First-principles data

* Mg1 O8 S2 Sr1 (P3̄m1): PBEsol shear modulus (VRH average) 36.73 GPa, aggregate Young's modulus Y (VRH) 94.00 GPa, C11 147.3 GPa, C12 67.04 GPa, C13 36.89 GPa
* Ta10VMo (C2/m): PET-OMat-S (machine-learned potential) shear modulus (VRH average) 39.94 GPa, aggregate Young's modulus Y (VRH) 111.9 GPa, Hill-averaged Poisson ratio 0.401, aggregate compressional wave velocity VP 3.976 km/s, vt (polycrystal) 1.615 km/s, elastic Debye temperature θD 209.0 K
* Al1 As1 Cd1 O1 (Pca2₁): PBEsol0 shear modulus (VRH average) 28.80 GPa, aggregate Young's modulus Y (VRH) 77.59 GPa, max. Γ phonon freq. (computed cell) 692.1 1/cm, Hill-averaged Poisson ratio 0.347, aggregate compressional wave velocity VP 4.856 km/s, vt (polycrystal) 2.351 km/s
* Ge2 Ru1 (I4/mcm): PET-OMat-S (machine-learned potential) shear modulus (VRH average) 33.63 GPa, aggregate Young's modulus Y (VRH) 93.41 GPa, C11 228.8 GPa, C12 103.2 GPa, C13 95.15 GPa, C33 217.0 GPa
* ordered ZnS₀.₂₅Se₀.₇₅ (P4̄m2): PET-OMAD-S (machine-learned potential) shear modulus (VRH average) 29.66 GPa, aggregate Young's modulus Y (VRH) 77.27 GPa, C11 112.9 GPa, C12 29.53 GPa, C13 53.01 GPa, C33 89.68 GPa
* Cs3RbH4Se4 (P1): MACE-MPA-0 (machine-learned potential) (remark: doubtful: it relaxed to a cell whose proportions differ from the given one's by over 8%) shear modulus (VRH average) 4.78 GPa, aggregate Young's modulus Y (VRH) 12.67 GPa, max. Γ phonon freq. (computed cell) 2277 1/cm, enthalpy of mixing ΔH_mix from the P1̄ end members CsHSe and RbHSe 2.503 meV atom⁻¹, Hill-averaged Poisson ratio 0.326, aggregate compressional wave velocity VP 2.315 km/s
* Al1 La2 Zn3 (Cm): PET-OMAD-S (machine-learned potential) shear modulus (VRH average) 26.71 GPa, aggregate Young's modulus Y (VRH) 69.11 GPa, Hill-averaged Poisson ratio 0.294, aggregate compressional wave velocity VP 3.697 km/s, vt (polycrystal) 1.998 km/s, elastic Debye temperature θD 241.7 K
* S1 Se2 Sn5 Te2 (R3m): PET-OMAD-S (machine-learned potential) shear modulus (VRH average) 21.76 GPa, aggregate Young's modulus Y (VRH) 56.75 GPa, C11 76.21 GPa, C12 25.79 GPa, C13 41.99 GPa, C33 62.33 GPa
* As1 Cu1 Zn1 (P6₃mc): HSE06 shear modulus (VRH average) 31.52 GPa, aggregate Young's modulus Y (VRH) 82.91 GPa, C11 155.8 GPa, C12 77.89 GPa, C13 33.76 GPa, C33 102.4 GPa
* C3 Ta3 Ti1 W2 (P3m1): PET-OMat-S (machine-learned potential) (remark: doubtful: the cell is unstable against strain in DFT) shear modulus (VRH average) 117.9 GPa, aggregate Young's modulus Y (VRH) 303.4 GPa, C11 436.9 GPa, C12 125.0 GPa, C13 141.3 GPa, C33 445.1 GPa
* Ca2 N2 Sr1 (P3̄m1): SevenNet-l3i5 (machine-learned potential) shear modulus (VRH average) 26.91 GPa, aggregate Young's modulus Y (VRH) 70.80 GPa, C11 114.7 GPa, C12 52.58 GPa, C13 47.62 GPa, C33 71.03 GPa
* La6Pb3O2 (I4/mmm): MACE-MPA-0 (machine-learned potential) shear modulus (VRH average) 21.02 GPa, aggregate Young's modulus Y (VRH) 55.07 GPa, C11 71.19 GPa, C12 43.27 GPa, C13 29.50 GPa, C33 87.42 GPa
* Nb1 Pt1 Zn1 (Cmcm): MACE-MPA-0 (machine-learned potential) (remark: doubtful: it relaxed to a cell whose proportions differ from the given one's by over 8%) shear modulus (VRH average) 52.45 GPa, aggregate Young's modulus Y (VRH) 143.4 GPa, Hill-averaged Poisson ratio 0.367, aggregate compressional wave velocity VP 4.572 km/s, vt (polycrystal) 2.095 km/s, elastic Debye temperature θD 276.8 K
* Mo1 Nb1 P4 Ta2 (Pmm2): MACE-MPA-0 (machine-learned potential) shear modulus (VRH average) 120.2 GPa, aggregate Young's modulus Y (VRH) 299.2 GPa, Hill-averaged Poisson ratio 0.244, aggregate compressional wave velocity VP 6.176 km/s, vt (polycrystal) 3.591 km/s, elastic Debye temperature θD 480.8 K
* Cl6 Cu2 Te1 (R3̄): PET-MAD-S 1.6+D3(BJ) (machine-learned potential) shear modulus (VRH average) 9.14 GPa, aggregate Young's modulus Y (VRH) 23.49 GPa, C11 41.42 GPa, C12 16.47 GPa, C13 6.75 GPa, C33 27.28 GPa
* Ag2 Cs1 K1 Te2 (P3̄m1): PET-OMAD-S (machine-learned potential) shear modulus (VRH average) 14.78 GPa, aggregate Young's modulus Y (VRH) 36.97 GPa, C11 67.31 GPa, C12 28.72 GPa, C13 10.38 GPa, C33 24.70 GPa
* Ca1 Mg1 O6 W1 Zn1 (R3): PET-OMAD-S (machine-learned potential) shear modulus (VRH average) 51.29 GPa, aggregate Young's modulus Y (VRH) 136.8 GPa, C11 236.7 GPa, C12 110.9 GPa, C13 85.92 GPa, C33 203.6 GPa
* CuGeAsTe (R3m): SevenNet-0 (machine-learned potential) shear modulus (VRH average) 4.15 GPa, aggregate Young's modulus Y (VRH) 12.15 GPa, C11 62.07 GPa, C12 56.30 GPa, C13 47.51 GPa, C33 55.37 GPa
* As4 Ga3 In2 Sb1 (R3m): PET-MAD-S 1.6 (machine-learned potential) shear modulus (VRH average) 30.74 GPa, aggregate Young's modulus Y (VRH) 78.07 GPa, C11 100.8 GPa, C12 36.01 GPa, C13 30.11 GPa, C33 114.8 GPa
* Pb7 Sn1 Te8 (P4/mmm): PBEsol shear modulus (VRH average) 27.51 GPa, aggregate Young's modulus Y (VRH) 68.64 GPa, C11 126.8 GPa, C12 5.59 GPa, C13 3.92 GPa
* Bi1 Mg1 P1 Sn1 (I2₁2₁2₁): r²SCAN shear modulus (VRH average) 20.45 GPa, aggregate Young's modulus Y (VRH) 53.27 GPa, Hill-averaged Poisson ratio 0.302, aggregate compressional wave velocity VP 3.709 km/s, vt (polycrystal) 1.975 km/s
* Ra2SrHf2O7 (I4/mmm): PBEsol shear modulus (VRH average) 65.81 GPa, aggregate Young's modulus Y (VRH) 168.4 GPa, C11 274.0 GPa, C12 68.90 GPa, C13 64.75 GPa
* MgS2 (Pa-3): r²SCAN shear modulus (VRH average) 42.71 GPa, aggregate Young's modulus Y (VRH) 105.8 GPa, C11 126.5 GPa, C12 38.06 GPa, C44 41.72 GPa
* Ba3 Cu6 Mg1 Zn2 (C2/m): PET-OMAD-S (machine-learned potential) shear modulus (VRH average) 15.59 GPa, aggregate Young's modulus Y (VRH) 41.74 GPa, max. Γ phonon freq. (computed cell) 307.5 1/cm, enthalpy of mixing ΔH_mix from the R3̄m end members BaMgCu₂ and BaZnCu₂ 6.305 meV atom⁻¹, Hill-averaged Poisson ratio 0.339, aggregate compressional wave velocity VP 3.304 km/s